According to PBEsol+DMFT, trigonal Sn₂TiS₃Te₃ (P3m1) has a largest local d moment surviving at long times in the paramagnet of 0.116 Bohr magnetons, a largest unscreened (instantaneous) d-shell local moment of 1.481 Bohr magnetons and a mass enhancement factor of 1.046.
According to PBEsol, LiAgScAlSe4 (C2) has a mean atomic volume of 25 A^3/atom.
According to HSEsol, monoclinic HfZrS₂Se₂ (P2/m) has a calculated energy gap of 1.1 eV.
At the PBEsol level, Cr3AgS8 (C2/m) shows a formation energy from the elements of -0.3 eV/atom.
At the RPA@r2SCAN level, monoclinic CoSi₂ (C2/m) shows a formation energy from the elements of -0.2 eV/atom. In experiments on CoSi2 (Fm-3m), the formation enthalpy is -24.6 kcal/mol (298 K).
According to HISS, rhombohedral CaTiH₄ (R3̄m) (same cell size and shape as SrTiH₄) has a density of states within about 0.2 eV of the Fermi energy of 0.177 states/eV per atom, a Hill shear modulus of 49.32 GPa, a Hill Young's modulus EH of 112.5 GPa, a C11 of 110.3 GPa, a C12 of 25.00 GPa and a C13 of 17.63 GPa.
According to MACE-MPA-0 (machine-learned potential), cubic RhPtAl₂ (Fm3̄m) has a mean atomic volume of 14 A^3/atom.
According to BEEF-vdW, SiSb4Se7 (P-3m1) (on the lattice of SiBi4Se7) has a C33 of 11.71 GPa, a C44 of 4.34 GPa and a Poisson's ratio (Voigt–Reuss–Hill average) of 0.209.
At the r2SCAN level, rhombohedral Mg₂Hg₂ZnTe₅ (R3m) (R3m ordered phase, 25% dissimilar pairs) shows a calculated energy gap of 0.7 eV.
At the HSE06 level, tetragonal MoNbCo₂Si₄ (P4̄m2) shows a density of states within about 0.2 eV of the Fermi energy of 0.529 states/eV per atom.
According to LDA, Hg2Zn3S5 (R3m) has a calculated energy gap of 0.5 eV.
According to PBEsol+D3, a sheet of Sb2Te3 has a CBM depth below vacuum of 4.3 eV.
At the optB88-vdW level, monoclinic Pt₇NiGe₄ (C2/m) (same cell size and shape as Co₇NiGe₄) shows a calculated energy gap of 0.0 eV.
According to TM, rhombohedral CuCrTe₂ (R3̄m) (under 6 GPa pressure) has a density of states within about 0.2 eV of the Fermi energy of 0.342 states/eV per atom, an average band velocity magnitude at EF of 5.083 10⁵ m/s, a near-EF spin polarization of -36.13 % and a largest local spin magnetic moment μ_spin of 2.500 Bohr magnetons.
At the MACE-MPA-0 (machine-learned potential) level, tetragonal CaPd₂GeSi (P4/nmm) shows a Hill shear modulus of 24.40 GPa, a Hill Young's modulus EH of 67.25 GPa, a C11 of 128.0 GPa, a C12 of 52.34 GPa, a C13 of 87.84 GPa and a C33 of 129.5 GPa.
At the r2SCANh level, trigonal In₃AlNAs₃ (P3m1) shows a calculated energy gap of 0.2 eV.
According to HSE06, monoclinic Rb₂K₂Zn₂SiGe (Cm) (Cm ordered phase, 67% dissimilar pairs) has a calculated energy gap of 0.8 eV.
At the PBEsol level, beta-BeO (-1% equibiaxial strain in (001)) shows a low-frequency dielectric constant of 7. As measured, unstrained BeO (P63mc) has a static permittivity of 6.7 (ceramic).
According to PBEsol, monoclinic Pd₃Co₂In₂ (C2/m) has a mean atomic volume of 15 A^3/atom.
At the HSE06 level, orthorhombic V₂WSi₆ (C222) shows a density of states within about 0.2 eV of the Fermi energy of 0.252 states/eV per atom, a Hill shear modulus of 178.0 GPa, a Hill Young's modulus EH of 417.8 GPa, a Poisson's ratio (Voigt–Reuss–Hill average) of 0.174, a polycrystalline longitudinal sound velocity of 8.270 km/s and a polycrystalline shear wave velocity of 5.196 km/s.
At the LDA level, ScNi2 (Fd-3m) shows a density of states within about 0.2 eV of the Fermi energy of 0.668 states/eV per atom.
At the rev-vdW-DF2 level, trigonal HgB₂C₈N₈ (P3̄m1) (remark: doubtful) shows a harmonic average of the effective mass of holes over crystal directions of 3.728 mₑ.
At the r2SCAN+SOC level, orthorhombic BaAg₂ZnSn (Imm2) shows a density of states within about 0.2 eV of the Fermi energy of 0.327 states/eV per atom.
According to MACE-MPA-0 (machine-learned potential), SrCoCdGa2 (P4/mmm) has a mean atomic volume of 22 A^3/atom.